W<sub>2</sub>NbTaSi<sub>8</sub> (Cmm2), Cmm2 chemical order, 25% hetero-pairs | PET-OMAD-S (machine-learned potential) | mean atomic volume: 13.9 Å3/atom
Pt<sub>3</sub>Co<sub>3</sub>Fe<sub>2</sub> (P-4m2), +1.6% isotropic strain within the (001) plane | AM05 | theoretical band gap: 0.00 eV
β-tetraphosphorus pentasulfide | rev-vdW-DF2 (remark: doubtful) | average electron effective mass: 0.80 m₀
ordered Ga<sub>0.5</sub>Al<sub>0.5</sub>N (R3m) | rev-vdW-DF2 | mean atomic volume: 11.2 Å3/atom
Ba2AlTaO6 (P4/mmm) | MACE-MPA-0 (machine-learned potential) | lowest optical-branch frequency at the BZ center (negative for an imaginary mode): 56.82 cm-1
TiPbN<sub>2</sub> (P4/nmm), -2.4% isotropic strain within the (100) plane | GGA-PBEsol | strain energy per atom: 9.847 meV per atom | mean in-plane stress σ<sub>∥</sub> (positive = tensile): -4.977 GPa
SnGeSb2Te5 (Cm), +1% uniaxial strain along [001] | PET-OMat-S (machine-learned potential) | mean atomic volume: 33.9 Å3/atom
Mo<sub>2</sub>W<sub>2</sub>Nb (Fmm2), +0.75% isotropic strain within the (001) plane | GGA-PBEsol | electronic density of states near the Fermi level (within about 0.2 eV): 0.481 states/eV per atom | strain energy per atom: 2.242 meV per atom | mean in-plane stress σ<sub>∥</sub> (positive = tensile): 3.271 GPa
Si<sub>3</sub>GeSn<sub>2</sub> (Cm) | MACE-MPA-0 (machine-learned potential) | enthalpy of formation: 0.09 eV/atom
pyrochlore Y2Hf2O7 (Fd-3m), at 16 GPa | WC | theoretical band gap: 2.75 eV
WNbTa<sub>2</sub>C<sub>4</sub> (R3m), applied [1-100]–[11-20] shear of +3% | r²SCAN | electronic density of states near the Fermi level (within about 0.2 eV): 0.332 states/eV per atom
AlGa<sub>3</sub>Zn<sub>2</sub>O<sub>8</sub> (R-3m), +0.75% isotropic strain within the (0001) plane | MACE-MPA-0 (machine-learned potential) | strain energy per atom: 1.278 meV per atom | mean in-plane stress σ<sub>∥</sub> (positive = tensile): 2.560 GPa